Computed values

| formula | symmetry | system | theory | remark | result |
|---|---|---|---|---|---|
| Ru2Si (ruthenium silicide) | #62 | C_i | DFT (PBEsol) | not checked against measurements | E_f − E_f,min for C sites, Ru-rich limit bounded by zero native defect formation energy 0.00 eV; E_f − E_f,min for C sites, Si-rich limit bounded by zero native defect formation energy 0.00 eV; ΔEf relative to the most stable C site (midpoint chemical potentials) 0.00 eV |
| amorphous Al3O3N | - | one Ar atom, at one cell's bottleneck, in a ring of 6 Al, 1 N and 5 O atoms, centred 1.33 Å from the nearest atom of the undisturbed glass, closest contact Ar to O 2.58 Å | r²SCAN+rVV10 | not checked against measurements; a learned potential made the glass; bonds of the glass change; a lower path may be missing | gas permeation barrier, taken as the maximum insertion energy along the easiest path through the glass with respect to the free gas 5.93 eV; diffusion activation energy ED (maximum along the most favourable pathway through the glass, measured from the most stable site) 3.67 eV; zero-point energy (ZPE) correction to the energy barrier for permeation 0.03 eV |
| Ga2O3 in the amorphous phase | - | O atom (bonded to 3 Ga; 3.22 Å from the defect) at an O vacancy (charge +2; the missing O was bonded to 3 Ga; nearest metals Ga at 1.9 Å, Ga at 2.0 Å, Ga at 2.1 Å, Ga at 2.7 Å and Ga at 2.9 Å) | r2SCAN meta-GGA | such values missed their lab check; a learned potential made the glass; the sign means little, as η is near 1 | ¹⁷O QCC (C_Q) 4.88 MHz; quadrupole asymmetry parameter η 0.92 |
| I41/amd TiO2 (anatase) as a freestanding (001) slab 6 cation layers thick | - | cell: 2×2, cell area: 57 Å², HF uptake: 6 per face per cell | r²SCAN on r²SCAN+rVV10 geometries | not checked against measurements; these methods wrongly put other TiO2 phases below rutile | energy relative to bulk rutile (P42/mnm) and isolated HF at 0 K -408.5 meV per cation; bulk energy of the corresponding polymorph with respect to rutile (P42/mnm) -42.5 meV per cation |
| diamond cubic Si | #227 | Cl diffusing interstitially, path: the lowest for long-range travel, charge +1 | r2SCAN meta-GGA | this method missed its lab check | migration barrier at a hydrostatic volumetric strain of -1.5% 1.872 eV; migration barrier at a hydrostatic volumetric strain of +1.5% 1.823 eV; Em at -2% biaxial (001) in-plane strain, most favourable orientation 1.717 eV; Em at +2% biaxial (001) in-plane strain, most favourable orientation 1.716 eV; Em under [110] uniaxial stress at -1% strain (most favourable orientation) 1.867 eV; Em under [110] uniaxial stress at +1% strain (most favourable orientation) 1.869 eV |
| bare C54-TiSi2(001) | - | surface Ti atom (bonded to 8 Si, and to N of the adsorbate; 0.1 Å below the adsorbate-free surface's top heavy atom) beside reacted NO (split into N (on Si and Ti) and O (on Si and Ti)), coverage 0.64 per nm² | PBEsol ΔSCF on r²SCAN+rVV10 geometries | its lab check passed, but had no case like this; the thin slab distorts; the surface is metastable, as it has a lower form; its calibration, in a metal, may not carry over; other products may be lower | Ti 2p3/2 BE (vs. EF, one-point calibration to experiment) 453.78 eV |
| amorphous oxide of Ga and Zn in the atomic ratio 2:1 | - | O atom (neighbours Ga at 1.90 Å (which has 4 O), Ga at 1.94 Å (3 O), Zn at 1.97 Å (4 O), Zn at 2.12 Å (4 O); 2.9 Å from the defect) at interstitial H (charge -1; as H on metal; nearest metals Ga at 1.6 Å, Ga at 1.9 Å, Ga at 2.6 Å, Zn at 2.7 Å and Zn at 3.2 Å) | LAK on r²SCAN geometries | such values missed their lab check; a learned potential made the glass; usually not the lowest form at this charge; the sign means little, as η is near 1 | ¹⁷O QCC (C_Q) 2.86 MHz; quadrupole asymmetry parameter η 0.98 |
| bare TiN(100) | - | tricarbonyl(trimethylenemethane)ruthenium adsorbed on a full inhibitor layer of benzenethiol (bound by PhSH → C6H5S* + ½ H2; 2.8 per nm²), 1.78 nm² cell | rev-vdW-DF2//r²SCAN+rVV10 | not checked against measurements; its electronic state is in doubt | molecular ΔE_ads (negative for binding) -0.44 eV |
| *RuO3 → *RuO2 + *O over Ru(10-15) | - | - | optB88-vdW//rev-vdW-DF2 | this method puts whole depositions too far uphill | ΔEr (each adsorbed species calculated separately) -0.95 eV |
| gaseous RhMeCl⁻ | - | anion of: chloro(methyl)rhodium | ωB97M-V//ωB97X-D3(BJ) | - | spin multiplicity of the lowest electronic state 3 |
| Ir | Fm-3m | free-standing 1.69 nm diameter [110] nanowire, 43 atoms per repeat | RPBE on rescaled r²SCAN geometries | not checked against measurements | energy ΔE above the bulk crystalline phase (T = 0 K) 0.522 eV atom⁻¹; excess energy normalized by the nominal surface area at 0 K 2.43 J/m2 |
| bixbyite In2O3 | #206 | Mg_In, charge state +1, S = 1, In site with 6 O neighbors at 2.19 Å on average, approximate C1 symmetry | PBEsol on HSE06 geometries | a lower, rearranged state exists | integrated spin density summed over all In sites -0.02 electrons; integrated spin density summed over all Mg sites -0.01 electrons; integrated spin density summed over all O sites 2.03 electrons |
| second intermediate in the aqueous cleavage of the Si-N bond of Si(NH2)2F-N(SiH3)2 (a cluster model of silicon nitride) by acid hydrolysis with H3O⁺ | - | 3 further explicit waters, etchant at 1 mol/L, associative path; at this point: adduct | B3LYP-D4/C-PCM | - | interatomic distance r(Si-N) for the bond to the departing group 1.751 Å; Si–O distance to the incoming group 1.689 Å; ∠(new bond, bond to LG) 116 deg |
| hexagonal wurtzite AlN with 8.33% anion-site P doping | - | variable-cell relaxation to zero stress, Al48P4N44 supercell | HSE06 hybrid DFT | not checked against measurements | lattice constant a 3.167 Å; c-axis length 5.064 Å |
| low-density amorphous InGaZnO4 (4.75 g/cm³) | - | H atom (neighbours Zn at 1.74 Å (which has 3 O); nearest O at 2.33 and 2.54 Å) with the most spin in its sphere at interstitial H (charge 0; as H on metal; nearest metals Zn at 1.7 Å, In at 2.6 Å, In at 2.8 Å, In at 3.0 Å and Ga at 3.2 Å) | r2SCAN meta-GGA | a learned potential made the glass; the structure isn't a minimum in HSE06; this form is never the stable one in HSE06 | isotropic hyperfine constant A_iso of ¹H 1008 MHz; ¹H hyperfine coupling tensor principal component (smallest in magnitude) 1005 MHz; principal value of A(¹H) with the second-largest magnitude 1009 MHz; principal value of A(¹H) with the largest magnitude 1011 MHz |
| amorphous Al2O3 film surface with an areal OH density of 7.2/nm² | - | reaction WF6 → WF5* + F* at a full inhibitor layer of acetic acid (bound by AcOH + OH* → C2H3O2* + H2O; 5.4 per nm²), less one molecule per cell,, lateral cell area: 1.11 nm² | optB88-vdW//r²SCAN+rVV10 | not checked against measurements; a higher saddle may lie on the way; a surface atom is drawn up, over an unknown barrier; one patch of a glass that a learned potential made; the reference layer relaxed to a lower form; the slab has a lower form; the top may be a constrained point on the way into the layer | transition-state energy relative to the separated reactants 2.03 eV; TS energy on the inhibited surface relative to that on the uninhibited surface, each at its best site 3.32 eV |
| Cu2O(100) with 5.6 bridging OH/nm² (model of native copper oxide) | - | reaction OH* + H2 → H* + H2O, lateral cell area: 1.43 nm² | r²SCAN+rVV10 | this method missed its lab check on barriers | barrier height measured from the adsorbed state 1.02 eV; transition-state energy relative to the separated reactants 0.94 eV |
| gas-phase ion-pair formation e⁻ + MoO2Cl2(OMe2) → MoO2Cl(OMe2)⁺ + Cl⁻ + e⁻ | - | - | ωB97M-V//ωB97X-D3(BJ) | not checked against measurements | thermodynamic threshold (T = 0 K) 7.11 eV |
| gas-phase ion-pair formation e⁻ + GeH3(SMe) → GeH3⁺ + SMe⁻ + e⁻ | - | - | B2GP-PLYP-D3(BJ)//ωB97X-D3(BJ) | not checked against measurements | thermodynamic threshold (T = 0 K) 9.32 eV |
| amorphous Si3N4 with 4.3 NH2 and 4.3 NH per nm² | - | Br atom (bonded to Hf; one of 4 alike) of intact adsorbed HfBr4, coverage 0.86 per nm² | r²SCAN ΔSCF on r²SCAN+rVV10 geometries | its lab check passed, but had no case like this; one small patch, and a learned potential made the glass; the surface is metastable, as it has a lower form; at best metastable, as a reacted form is lower | BE(Br 3d5/2) relative to E_vac of the surface prior to adsorption (single-line experimental calibration) 72.63 eV |
| N on S's site in free-standing monolayer MoSSe (Janus 2H) | - | - | rev-vdW-DF2 | not checked against measurements | ΔHf of the neutral defect from N2 gas and α-S 1.87 eV |
| random zinc-blende Zn0.5Cd0.5Se alloy | - | - | r2SCAN meta-GGA | - | lattice constant a 5.896 Å; average Cd-Se bond length, d_avg 2.641 Å; average Se-Zn bond length, d_avg 2.472 Å |
| one Mn atom on substrate-free monolayer 1H-MoSe2 with an isolated O_Se point defect in the top Se sublayer | - | at the highest point of the minimum-energy path through the sheet | r²SCAN+rVV10 | - | Δz from the sheet mid-plane (positive upward) -0.28 Å; Bader charge of Mn 0.74 e; Mn magnetic moment (Hirshfeld) 2.16 μB; net magnetic moment (spin) 1 μB; distance of closest approach between Mn and O atoms 2.16 Å; distance of closest approach between Mn and Se atoms 2.34 Å |
| gaseous HfHF3⁻ | - | doublet, anion of: trifluorohydridohafnium | ωB97X-D3(BJ) | - | ZPE 0.277 eV; lowest harmonic vibrational wavenumber 89 cm^-1; highest harmonic frequency ω_max 1502 cm^-1 |